Computed values

formula, symmetry, case, theory, remark, result
ZnZr2N, "R-3m, #166", "point defect Sn_Zr, 1 in 14", rev-vdW-DF2, -, density of states within about 0.4 eV of the Fermi level 0.492 states/eV per atom
Ga2In2BAs5 (010), "Cm, #8", 5.9 Å film, HSEsol, -, electron affinity 4.7 eV
D022 Pd3V (100), -, 3.8 Å film, BLYP, not the ground state; doubtful, work function 4.3 eV
W5S7Se3, "Cm, #8", -, PET-OMat-S+D3(BJ) (machine-learned potential), -, formation energy -0.8 eV per atom
Sn2GeSi9, "P3m1, #156", "point defect Al_Ge, 1 in 4", r2SCAN, -, lattice constant a 3.957 Å; lattice constant c 19.93 Å; mean distance from the doped site to its 4 nearest neighbours 2.525 Å; change in volume per atom 0.070 %
HgCd4S2Se3 (11-20), "R3m, #160", 6.4 Å film, r2SCAN, -, electron affinity 4.1 eV
A15 IrNb3, -, "point defect Cu_Nb, 1 in 24", r2SCAN+rVV10+SOC, -, density of states within about 0.4 eV of the Fermi level 0.672 states/eV per atom
InTlK2O4, "P2/m, #10", "point defect Ga_In, 1 in 4", r2SCAN, -, lattice constant a 5.807 Å; lattice constant b 3.342 Å; lattice constant c 6.395 Å; mean distance from the doped site to its 6 nearest neighbours 2.088 Å; change in volume per atom -1.972 %
ScSr2O3F (100), "P4/nmm, #129", 6.0 Å film, SevenNet-0 (machine-learned potential), -, surface energy 0.8 J/m²
Al2Ga2NP3, "P3m1, #156", "point defect C_P (next to 1 Al and 3 Ga), 8.33% C", HSE06, -, calculated widest gap near the Fermi level 0.767 eV; calculated gap between filled and empty levels 0.000 eV
V5B2C, "I4/mcm, #140", "point defect Ti_V (8-fold site), 5% Ti", r2SCAN, -, lattice constant a 5.566 Å; lattice constant c 10.24 Å; mean distance from the doped site to its 8 nearest neighbours 2.389 Å; change in volume per atom 0.903 %
scheelite-type VLuO4, "I41/a, #88", "point defect Ag_Lu, 1 in 8", r2SCAN, -, substitution energy 12.0 eV
Mg3Ag7Ga2, I4/mmm, "neutral Mg vacancy (14-fold site), 24-atom cell, from the pure elements", r2SCAN, -, formation energy 1.0 eV
Y6Zn5Sn, C2/m, "In substituting for Zn (site 2 of 3), 1 in 10", r2SCAN+rVV10, -, density of states within about 0.4 eV of the Fermi level 0.632 states/eV per atom
Ta4SrO11, "P6322, #182", -, HISS, -, calculated widest gap near the Fermi level 5.947 eV; calculated gap between filled and empty levels 5.947 eV
Cu5Ni4 (101), "I4/mmm, #139", 9.5 Å film, r2SCAN, -, work function 4.5 eV
Al4Ag5, "I4/mmm, #139", -, r2SCAN, -, density of states within about 0.4 eV of the Fermi level 0.248 states/eV per atom
Ga4PAs2Sb, "P-42m, #111", "neutral point defect P_As, 32-atom cell", r2SCAN+D3(BJ)-ATM, -, calculated widest gap near the Fermi level 0.530 eV; calculated gap between filled and empty levels 0.530 eV
PtRhMnMg (110), "F-43m, #216", 6.5 Å film, TASK, -, net magnetic moment 1.2 μB per atom
SrSiVBiO8, "P3, #143", -, PET-OMAD-S (machine-learned potential), -, highest zone-centre vibration of the computed cell 948.5 cm⁻¹
NiAs-type IrSn, P63/mmc, -, LDA, -, density of states within about 0.4 eV of the Fermi level 0.443 states/eV per atom
CrTe2I, "C2/m, #12", "neutral point defect V_Cr, 24-atom cell", r2SCAN+D3(BJ), doubtful, mean outward shift of the defect site's first shell of neighbours -0.007 Å; largest shift of a host atom 0.361 Å
In2ZnSe4, -, "point defect Cu_Zn in a sheet, 1 in 4", r2SCAN+D3(BJ), doubtful: it includes the strain energy of another functional's geometry, substitution energy 1.7 eV
Pd9HfMg2, "P4/mmm, #123", -, WC, -, density of states within about 0.4 eV of the Fermi level 0.802 states/eV per atom